Calculated properties

rev-vdW-DF2 run on Hf(HN(CH3)2)(N(CH3)2)(NH2) adsorbed on Hf/N-terminated HfN(100) finished: d(Hf_ads–N_surf), shortest = 2.12 Å, d_min(Hf_ads-Hf_surf) = 3.10 Å, d(N_ads–Hf_surf), shortest = 2.31 Å, longest Hf–N bond in the adsorbed species = 2.43 Å, longest C–N bond in the adsorbed species = 1.48 Å